{"formula": "MoNi2S5", "sg": "P2/m", "xc": "r²SCAN+rVV10", "volume per atom [Å3/atom]": 16.8}
{"formula": "Cu7LaO12", "sg": "Im-3", "xc": "DFT-HSE06", "volume per atom [Å3/atom]": 9.6}
{"formula": "Cu3YGe2", "sg": "Cmcm", "xc": "DFT-r2SCAN", "volume per atom [Å3/atom]": 15.9}
{"formula": "Mo3V4Ti2C9", "sg": "P-6m2", "xc": "DFT-r2SCAN", "volume per atom [Å3/atom]": 9.7}